Computed values

## amorphous Al2O3 with 7.2 F atoms/nm², surface Al atom (bonded to F and 3 O; 1.6 Å below the adsorbate-free surface's top heavy atom) beside intact adsorbed H2S, adsorbate coverage of 0.90 per nm²
r2SCAN ΔSCF on r2SCAN+rVV10 geometries results
remark: its lab check passed, but had no case like this; one small patch, and a learned potential made the glass; the surface is metastable, as it has a lower form; a bond of the surface opens
core-level Al 2p3/2 binding-energy shift (relative to the substrate's own line): -0.14 eV
initial-state part of the Al 2p3/2 shift (relative to the substrate's own line): -0.59 eV
final-state (screening) part of the Al 2p3/2 shift (relative to the substrate's own line): 0.45 eV